We ran binary-encounter-Bethe (BEB) theory on G0W0 levels//ωB97X-D3(BJ) on gaseous AsH2Et (name: ethylarsine) (remark: not checked against measurements) and found that its electron energy at the peak of the ionization cross section is 65 eV. When gaseous NS (name: nitrogen monosulfide) is calculated with binary-encounter-Bethe (BEB) theory on G0W0 levels//ωB97X-D3(BJ) (remark: not checked against measurements), the electron energy at the peak of the ionization cross section is 74 eV. When gaseous Ga(OEt) (name: ethoxogallium) is calculated with binary-encounter-Bethe (BEB) theory on G0W0 levels//ωB97X-D3(BJ) (remark: not checked against measurements), the electron energy at the peak of the ionization cross section is 78 eV. When gaseous SiHClI (name: chloroiodosilyl radical) is calculated with binary-encounter-Bethe (BEB) theory on G0W0 levels//ωB97X-D3(BJ) (remark: not checked against measurements), the electron energy at the peak of the ionization cross section is 58 eV. When gaseous GaH (name: gallium monohydride) is calculated with binary-encounter-Bethe (BEB) theory on G0W0 levels//ωB97X-D3(BJ) (remark: not checked against measurements), the electron energy at the peak of the ionization cross section is 58 eV. We ran binary-encounter-Bethe (BEB) theory on G0W0 levels//ωB97X-D3(BJ) on gaseous InPhCl2 (name: dichloro(phenyl)indium) (remark: not checked against measurements) and found that its electron energy at the peak of the ionization cross section is 72 eV. When gaseous InMe2I (name: iododimethylindium) is calculated with binary-encounter-Bethe (BEB) theory on G0W0 levels//ωB97X-D3(BJ) (remark: not checked against measurements), the electron energy at the peak of the ionization cross section is 64 eV. We ran binary-encounter-Bethe (BEB) theory on Hartree-Fock orbitals with an ωB97M-V threshold on gaseous MgPhCl (name: chloro(phenyl)magnesium) (remark: not checked against measurements) and found that its electron energy at the peak of the ionization cross section is 69 eV.